DFT results

hydroxylated α-cristobalite SiO2(101) (single silanols, 4.9 OH/nm²), band of the bend of OH bonded to Si (the higher in wavenumber of 2 such; one mode per cell) at the reacting site after the step O-HfBr3* + NH3 → O-HfBr2(NH2)* + HBr (earlier: HfBr4 binds at O-H and loses Br as HBr), 1.6 nm² cell by PBEsol (remark: such values missed their lab check in r2SCAN+rVV10; another conformer than in r2SCAN+rVV10; the product may have lower forms) -> harmonic wavenumber 1184 cm-1